First-principles data

crystal & space group & functional & remark & result \\
\hline
Hg5ZnSe2Te4 & P3m1 & r²SCAN & doubtful: two programs disagree under PBEsol & volume 32.3 Å³/atom \\
InGaNSb & P2$_{1}$/m & optB86b-vdW & doubtful: it includes the strain energy of another functional's geometry & formation energy 0.05 eV/atom \\